Computed values

Crystal, System, Theory, Remark, Thermodynamic transition level ε(+1/0) relative to the valence band maximum of amorphous In₂O₃ [eV]
O vacancy decorated with NH near the interface of amorphous HfO₂ on amorphous In₂O₃, "d_int = 2.0 Å (in a-HfO₂, from interface #1)", HSE06, one site in one model; a metastable level; the passivant doesn't stay bonded at the defect; this method missed its lab check, 1.32